First-principles data

tetragonal BaMgAsF in P4/nmm, #129 by DFT-PBEsol => lowest optical phonon frequency at Γ (imaginary shown as negative) 67.43 cm⁻¹, ε∞ (isotropic average) 6.298, orientationally averaged refractive index in the long-wavelength limit 2.510